{"formula": "Ti-Ni-Ag compound Ti₄NiAg", "sg": "P4/mmm, no. 123", "case": "+1% biaxial strain parallel to (110)", "xc": "OFR2", "electronic density of states near the Fermi level (within about 0.2 eV) [states/eV per atom]": 0.719}
{"formula": "ordered In₀.₈Ga₀.₂N", "sg": "I-4, no. 82", "case": "+2.4% biaxial strain in (001), no Poisson relaxation", "xc": "DFT (r2SCAN)", "energy relative to the unstrained structure [meV per atom]": 16.03, "average in-plane stress (tensile positive) [GPa]": 6.905}
{"formula": "MgIrF₆ (magnesium iridium fluoride)", "sg": "R-3, no. 148", "xc": "DFT (LDA)", "remark": "doubtful: the smearing may have much effect on the result", "largest atomic spin magnetic moment [μB]": 0.589}
{"formula": "BaAg₂SnSe₃Te", "sg": "P1, no. 1", "case": "-1% biaxial strain parallel to (001)", "xc": "DFT (r2SCAN)", "lattice parameter along the a axis [Å]": 6.669, "b-axis lattice constant [Å]": 6.696, "unit-cell parameter c [Å]": 6.896, "crystal density [g/cm3]": 5.835, "mean NN distance [Å]": 2.676, "shortest center-to-vertex distance in the Te coordination polyhedron [Å]": 2.676}